At the r²SCAN level, ordered Cs0.5Rb0.5TlHgS2 (P2) (biaxially strained by +1% in the (001) plane, cell otherwise fixed) (remark: without LO-TO splitting) shows a highest phonon wavenumber at q = 0 (without LO–TO splitting) of 354 1/cm.
At the PET-OMat-S (machine-learned potential) level, Ba3PtAu2Sb3 (barium platinum gold antimonide) (R32) (in the unit cell of Ba3PtAu2As3) (remark: without LO-TO splitting) shows a highest phonon wavenumber at q = 0 (without LO–TO splitting) of 219 1/cm.
At the r²SCAN+D3(BJ) level, MgGeP2O8 (C2/m) (+2% strain applied along the [001] axis) (remark: without LO-TO splitting) shows a highest phonon wavenumber at q = 0 (without LO–TO splitting) of 1252 1/cm.
At the HSE06 level, ordered Mg0.4Hg0.2Zn0.4Te (R3m) (pressurized to 0.5 GPa) (remark: without LO-TO splitting) shows a highest phonon wavenumber at q = 0 (without LO–TO splitting) of 288 1/cm.
According to MEAM (force field), the Mn-Co compound Mn5Co (P-62m) (remark: without LO-TO splitting) has a highest phonon wavenumber at q = 0 (without LO–TO splitting) of 240 1/cm.
According to PBEsol, AuSbSe2 (R-3m) (remark: without LO-TO splitting) has a highest phonon wavenumber at q = 0 (without LO–TO splitting) of 159 1/cm.
According to r²SCAN, In6AsP3Sb2 (P1) (remark: without LO-TO splitting) has a highest phonon wavenumber at q = 0 (without LO–TO splitting) of 314 1/cm.
According to PET-OMat-S (machine-learned potential), ordered Al0.25In0.75Se (Pm-3m) (in the unit cell of AlIn3Te4) (remark: without LO-TO splitting) has a highest phonon wavenumber at q = 0 (without LO–TO splitting) of 104 1/cm.
According to PET-OMat-S (machine-learned potential), the Ti-Nb-Al compound TiNb2Al9 (Fmmm) (pressurized to 7.5 GPa) (remark: without LO-TO splitting) has a highest phonon wavenumber at q = 0 (without LO–TO splitting) of 409 1/cm.
According to PET-OMat-S (machine-learned potential), the Sr-Au-In-Sn compound SrAu2InSn (Imm2) (remark: without LO-TO splitting) has a highest phonon wavenumber at q = 0 (without LO–TO splitting) of 167 1/cm.
According to MACE-MPA-0 (machine-learned potential), CoB (cobalt monoboride) (Cmcm) (shear strain of +1.12% between the [010] and [100] directions) (remark: without LO-TO splitting) has a highest phonon wavenumber at q = 0 (without LO–TO splitting) of 670 1/cm.
At the r²SCAN level, the V-Au compound VAu2 (Immm) (remark: not the ground state; doubtful: it relaxed to a cell whose proportions differ from the given one's by over 8%; without LO-TO splitting) shows a highest phonon wavenumber at q = 0 (without LO–TO splitting) of 206 1/cm.
At the PET-OMAD-S (machine-learned potential) level, Mg3SnSe4 (magnesium tin selenide) (I-42m) (remark: without LO-TO splitting) shows a highest phonon wavenumber at q = 0 (without LO–TO splitting) of 283 1/cm.
According to r²SCAN, MgCu2HfTe4 (magnesium copper hafnium telluride) (I-42m) (under biaxial strain of -1% in the (001) plane) (remark: without LO-TO splitting) has a highest phonon wavenumber at q = 0 (without LO–TO splitting) of 250 1/cm.
At the CHGNet 0.3.0 (machine-learned potential) level, Ni2B (dinickel boride) (I4/mcm) (pressurized to 8 GPa) (remark: without LO-TO splitting) shows a highest phonon wavenumber at q = 0 (without LO–TO splitting) of 431 1/cm.
At the LDA level, Pb3HgSeTe3 (Amm2) (remark: without LO-TO splitting) shows a highest phonon wavenumber at q = 0 (without LO–TO splitting) of 142 1/cm.